Within ωB97M-V//ωB97X-D3(BJ), gaseous Nb(NH2)2 (name: diamidoniobium) is found to have a Nb 5s share of the orbital emptied by vertical ionization of 50 %, a Nb 4d share of the orbital emptied by vertical ionization of 42 %, a share of the orbital emptied by vertical ionization that lies outside the free atoms' occupied shells of 4 % and a root-mean-square radius of the orbital emptied by vertical ionization of 1.7 Å.
gaseous Nb(OMe) (name: methoxoniobium) was studied in ωB97M-V//ωB97X-D3(BJ), where its Nb 5s share of the orbital emptied by vertical ionization equals 46 %, its Nb 4d share of the orbital emptied by vertical ionization equals 39 %, its O 2p share of the orbital emptied by vertical ionization equals 4 %, its share of the orbital emptied by vertical ionization that lies outside the free atoms' occupied shells equals 9 % and its root-mean-square radius of the orbital emptied by vertical ionization equals 1.8 Å.
gaseous NbH (name: niobium monohydride) was studied in ωB97M-V//ωB97X-D3(BJ), where its Nb 5s share of the orbital emptied by vertical ionization equals 68 %, its Nb 4d share of the orbital emptied by vertical ionization equals 27 %, its share of the orbital emptied by vertical ionization that lies outside the free atoms' occupied shells equals 4 % and its root-mean-square radius of the orbital emptied by vertical ionization equals 1.9 Å.
Within ωB97M-V//ωB97X-D3(BJ), gaseous NbO (name: niobium monoxide) is found to have a Nb 5s share of the orbital emptied by vertical ionization of 80 %, a Nb 4d share of the orbital emptied by vertical ionization of 8 %, a share of the orbital emptied by vertical ionization that lies outside the free atoms' occupied shells of 9 % and a root-mean-square radius of the orbital emptied by vertical ionization of 1.9 Å.
gaseous NbO2 (name: niobium dioxide) was studied in ωB97M-V//ωB97X-D3(BJ), where its Nb 5s share of the orbital emptied by vertical ionization equals 46 %, its Nb 4d share of the orbital emptied by vertical ionization equals 37 %, its O 2p share of the orbital emptied by vertical ionization equals 9 %, its share of the orbital emptied by vertical ionization that lies outside the free atoms' occupied shells equals 8 % and its root-mean-square radius of the orbital emptied by vertical ionization equals 1.7 Å.